Calculated properties

compound & space group & system & functional & remark & result & observed \\
\hline
Cd$_{4}$SSe$_{2}$Te & P-4m2 & P = 2 GPa & PET-OMAD-S (machine-learned potential) & without LO-TO splitting & highest zone-center phonon frequency 268 cm⁻¹ & - \\
MgScCu4 & F-43m & +2% uniaxial strain along [111] & r²SCAN & without LO-TO splitting & highest zone-center phonon frequency 295 cm⁻¹ & - \\
Ge$_{3}$O$_{2}$Se$_{4}$ & P1 & - & PBEsol & - & computed band gap 1.3 eV & - \\
Hg$_{4}$S$_{2}$SeTe & P3m1 & - & PET-OMat-S+D3(BJ) (machine-learned potential) & - & formation energy -0.1 eV per atom & - \\
Pt$_{2}$S$_{2}$Se$_{4}$Zr & C2/m & - & r²SCAN+rVV10 & - & volume 22 Å³ per atom & - \\
hexagonal BN & - & P = 2 GPa & HSE06 & - & computed band gap 5.4 eV & BN (hexagonal, P63/mmc) at ambient pressure: band gap = 6.4 eV (approximate) \\
Cd$_{3}$HgSe$_{4}$ & P-43m & - & HSE06 & - & computed smallest direct gap 1.022 eV & - \\
HfMoSn2S8 & C2/m & +0.75% biaxial strain in the (010) plane & PET-OMat-S (machine-learned potential) & - & lowest optical phonon at the zone centre (negative if imaginary) -33.84 cm⁻¹ & - \\
MgO$_{6}$Zn$_{5}$ & P31m & - & rigid-ion Morse (force field) & - & shear modulus (Hill average) 37.54 GPa; Young's modulus (Hill average) 103.7 GPa; highest zone-centre vibration of the computed cell 653.2 cm⁻¹; energy of mixing from ZnO and MgO in the P63mc structure -0.404 meV/atom; Poisson's ratio (Hill average) 0.381; longitudinal speed of sound in a polycrystal 6.071 km/s & - \\
Ge$_{2}$NiZr & P4/nmm & - & PBEsol & - & volume 16 Å³ per atom & - \\
BaSrSTe & R3m & - & r²SCAN & without LO-TO splitting & highest zone-center phonon frequency 182 cm⁻¹ & - \\
Cd$_{3}$PbSSe$_{3}$ & Cm & - & r²SCAN & - & static dielectric constant 11 & - \\